## Si(111), with one OH on each top Si atom, reaction O-H* + AlMe3 → O-AlMe2* + CH4 (first ligand exchange), 1.15 nm² cell
transition-state theory on HSE06-D3(BJ)//r²SCAN+rVV10 results
remark: r2SCAN+rVV10 missed its lab check on barriers
log10 of the rate of crossing the barrier in s⁻¹ (from the gas at 1 Torr, per free site, 400 °C): 4.2
log10 of the rate constant of crossing the barrier in s⁻¹ (from the adsorbed state, 100 °C): 7.8
log10 of the rate constant of crossing the barrier in s⁻¹ (from the adsorbed state, 200 °C): 8.8
log10 of the rate constant of crossing the barrier in s⁻¹ (from the adsorbed state, 300 °C): 9.5
log10 of the rate constant of crossing the barrier in s⁻¹ (from the adsorbed state, 400 °C): 10.0